Simulation summary

formula, case, functional, remark, mean Born effective charge of H along a [e], mean Born effective charge of H along b [e], mean Born effective charge of H along c [e]
perovskite SrHfO3 with 1 Sc for Hf and 1 interstitial H in 8 formula units, "lowest arrangement found, stress-free, space group P1, pseudocubic axes a ≤ b ≤ c", PBEsol on r2SCAN+rVV10 geometries, not checked against measurements, 0.81, 0.30, 0.77